First-principles data

Q: What does r²SCAN give for the point defect v_N⁰ (next to 2 Mo and 4 Nb) in NbMoN2 in Pmm2, No. 25 (32-atom cell)?
A: The DOS near EF (about ±0.4 eV) is 0.374 states/eV per atom.

Task: estimate the GGA-PBEsol result for a neutral Sb-on-Li antisite in LiSb in P4/mmm (32-atom cell) (remark: doubtful).
Answer: DOS near EF (about ±0.4 eV) 0.316 states/eV per atom

Task: estimate the LDA result for the point defect S_P in LaNi2P2 in I4/mmm, No. 139 (25% S).
Answer: DOS near EF (about ±0.4 eV) 0.625 states/eV per atom

Q: What does RPBE give for the point defect Pb_In (next to 6 In and 6 Sc) in ScTaInC in P-6m2, No. 187 (25% Pb)?
A: The DOS near EF (about ±0.4 eV) is 0.334 states/eV per atom.

Task: estimate the GGA-PBE result for PdPtGe2 in Pmn21.
Answer: DOS near EF (about ±0.4 eV) 0.275 states/eV per atom

Q: What does GGA-PBE give for Pd substituting for Co in Fe3Co in P4/mmm (12.5% Pd)?
A: The DOS near EF (about ±0.4 eV) is 0.619 states/eV per atom, the spin polarization ratio near the Fermi energy is -24.99 %, the total magnetic moment per cell is 75.07 μ_B and the maximum spin magnetic moment on a single atom is 2.723 μ_B.

Task: estimate the PBEsol+D3(BJ) result for the point defect Ge_As (site 3 of 8) in As4P in Cm, No. 8 (1 in 24).
Answer: DOS near EF (about ±0.4 eV) 0.167 states/eV per atom

Q: What does r²SCAN give for a neutral Ge-on-Sn antisite (next to 4 Ge) in Sn2Ge5Si in R3m (32-atom cell)?
A: The DOS near EF (about ±0.4 eV) is 0.052 states/eV per atom.

Task: estimate the GGA-PBE result for IrPdGe in P4/nmm, No. 129.
Answer: DOS near EF (about ±0.4 eV) 0.676 states/eV per atom

Task: estimate the r²SCAN result for epsilon-hafnium(II) hydride.
Answer: DOS near EF (about ±0.4 eV) 0.183 states/eV per atom

Q: What does GGA-PBE give for the point defect I_Se in a sheet of SnSeTe (8.33% I)?
A: The DOS near EF (about ±0.4 eV) is 0.328 states/eV per atom.

Q: What does GGA-PBE give for the point defect Mn_V in ScNb2VB4 in Amm2, No. 38 (1 in 4)?
A: The DOS near EF (about ±0.4 eV) is 0.466 states/eV per atom, the spin polarization ratio near the Fermi energy is 2.60 %, the total magnetic moment per cell is 0.722 μ_B and the maximum spin magnetic moment on a single atom is 1.228 μ_B.

Q: What does r²SCAN give for the point defect Ta_Hf⁰ in ordered HfTa1.5Nb0.5N3 in P-6m2, No. 187 (48-atom cell)?
A: The DOS near EF (about ±0.4 eV) is 0.262 states/eV per atom.

Q: What does GGA-PBE give for ordered PdTe1.25Se0.75 in P3m1, No. 156?
A: The DOS near EF (about ±0.4 eV) is 0.435 states/eV per atom.

Q: What does GGA-PBE give for PdAu in R-3m, No. 166 (under +1% of biaxial strain in the (0001) plane ({111} on the underlying cubic axes)) (remark: doubtful)?
A: The DOS near EF (about ±0.4 eV) is 0.678 states/eV per atom.

Q: What does AM05 give for the point defect Ru_Cu⁰ in RuCuAl in Fmmm, No. 69 (24-atom cell)?
A: The DOS near EF (about ±0.4 eV) is 0.614 states/eV per atom.

Q: What does GGA-PBEsol give for the point defect v_Hf⁰ (site 1 of 2) in Hf2Ti2NbN5 in Imm2, No. 44 (50-atom cell)?
A: The DOS near EF (about ±0.4 eV) is 0.382 states/eV per atom.

Task: estimate the revTPSS result for RbBi2 in Fd-3m, No. 227 (remark: doubtful).
Answer: DOS near EF (about ±0.4 eV) 0.559 states/eV per atom

Task: estimate the GGA-PBE result for the point defect Ta_Re in cubic rhenium(VI) oxide (25% Ta) (remark: doubtful).
Answer: DOS near EF (about ±0.4 eV) 0.194 states/eV per atom

Q: What does GGA-PBEsol give for a free-standing 2D crystal of HfSnTe4?
A: The DOS near EF (about ±0.4 eV) is 0.383 states/eV per atom.

Q: What does GGA-PBE give for the point defect P_C in HfZr2CN2 in P-3m1, No. 164 (1 in 4)?
A: The DOS near EF (about ±0.4 eV) is 0.300 states/eV per atom.

Task: estimate the rSCAN result for CsCl-type ruthenium monosilicide in Pm-3m, No. 221.
Answer: DOS near EF (about ±0.4 eV) 0.131 states/eV per atom

Q: What does AM05 give for Ge2SiC in P-4m2, No. 115?
A: The DOS near EF (about ±0.4 eV) is 0.083 states/eV per atom.

Task: estimate the GGA-PBEsol result for Ta3Nb2C5 in C2/m.
Answer: DOS near EF (about ±0.4 eV) 0.329 states/eV per atom